Calculated properties

Compound & Symmetry & System & Theory & Remark & Result \\
\hline
orthorhombic LiSi2N3 & Cmc2_1 & - & PBE0 & - & theoretical direct band gap 7.75 eV; density 3.02 g/cm³; energy above the convex hull of competing phases -106 meV/atom \\
tetragonal ScZrTaN4 & P4_122 & nonmagnetic calculation & r²SCAN & - & theoretical direct band gap 1.12 eV \\
monoclinic Mg3VO4 & P2/c & - & r2SCAN+U & - & theoretical direct band gap 2.68 eV \\
triclinic K2MoO3(O2) & P1 & nonmagnetic calculation & r2SCAN+rVV10 & - & theoretical direct band gap 3.20 eV \\
1T-Sc2CCl2 & P-3m1 & - & HSE06 & - & theoretical direct band gap 2.01 eV \\
tetragonal AgMgZnInTe4 & I-4 & - & HSE06 & - & theoretical direct band gap 1.73 eV \\
monoclinic Dy2PdGeO6 & P2_1/c & - & r²SCAN & 4f levels left out & theoretical direct band gap 2.30 eV \\
monoclinic LaGaWO6 & P2_1/c & - & r²SCAN & - & theoretical direct band gap 3.78 eV \\